| crystal | symmetry | case | method | surface energy of the lowest termination of (001) [J/m²] | work function of the lowest termination of (001) [eV] |
|---|---|---|---|---|---|
| scandium zirconium nitride Sc2Zr7N10 | P6_3/mmc | face: (0 0 1) | r2SCAN meta-GGA | 0.33 | 5.70 |
| lanthanum chromium nitride La3Cr2N6 | I4/mmm | face: (0 0 1) | r2SCAN meta-GGA | 0.35 | 2.84 |
| Sr-Ca-Ni-Ir compound SrCa2Ni3Ir3 | C2 | face: (0 0 1) | r2SCAN meta-GGA | 0.68 | 1.79 |
| Zr-Cu-Au compound Zr6CuAu2 | Fmmm | face: (0 0 1) | r2SCAN meta-GGA | 1.46 | 4.48 |